Simulation summary

1. Al$_4$Pd$_6$La (space group P$\bar{6}$m2, #187): r²SCAN lanthanum 5d density of states at the Fermi energy per eV per lanthanum atom 0.97, lanthanum 4f density of states at the Fermi energy per eV per lanthanum atom 0.082, palladium 4d density of states at the Fermi energy per eV per palladium atom 0.24, aluminum 3p density of states at the Fermi energy per eV per aluminum atom 0.49